TaP (space group I4$_{1}$md, no. 109), freestanding 1.14 nm (001) film, 8-atomic-layer slab, asymmetric termination, ordered N adsorption on the Ta-terminated top side at a coverage of 9 × 10¹⁴ atoms/cm² by PBEsol + non-self-consistent spin-orbit coupling on rescaled r²SCAN geometries → DOS at E$_{F}$ per conductor atom 0.402 states/(eV atom)
amorphous In-Ga-Zn-O (In:Ga:Zn = 3:2:1), Zn atom (bonded to 4 O at 1.91 to 2.15 Å), defect-free, melt-quenched sample 3 by r²SCAN with semicore states (remark: such values missed their lab check; a learned potential made the glass) → ⁶⁷Zn quadrupole coupling C_Q (eQV_zz/h) 30.5 MHz